hybrid DFT (HSE06) gives As replacing Hf (As_{Hf}) in monoclinic HfO2 (charge -2, spin 1/2, about C1 symmetry, nucleus: O with 3 Hf at 2.04 to 2.14 Å, 3.31 Å from the atom with the most spin) (remark: this charge is never the stable one) a ¹⁷O A-tensor eigenvalue of smallest magnitude of -10.1 MHz, an oxygen-17 hyperfine interaction tensor eigenvalue with the middle absolute value of -10.3 MHz, a ¹⁷O principal hyperfine coupling constant (largest in magnitude) of -19.2 MHz and a core correction A1c to the ¹⁷O Fermi-contact hyperfine coupling of 2.12 MHz.
hybrid DFT (HSE06) predicts that a defect pair of Zr replacing Si and a Si vacancy (Zr_{Si}–V_{Si}) in α-quartz SiO2 (charge -1, spin 1/2, about C1 symmetry, nucleus: O with 1 O at 1.32 Å and 1 Zr at 2.42 Å, part of the defect and with the most spin) has a ¹⁷O A-tensor eigenvalue of smallest magnitude of 61.1 MHz, an oxygen-17 hyperfine interaction tensor eigenvalue with the middle absolute value of 62.8 MHz, a ¹⁷O principal hyperfine coupling constant (largest in magnitude) of -280 MHz and a core correction A1c to the ¹⁷O Fermi-contact hyperfine coupling of 94.8 MHz.